Calculated properties

monoclinic VO₅I [Pc] by the RPA on two polymorphs (on r2SCAN's orbitals) -> energy above the other structure by the RPA 7 meV per atom
TiO2 [Pbcn] by the RPA on two polymorphs (on r2SCAN's orbitals) -> energy above the other structure by the RPA 34 meV per atom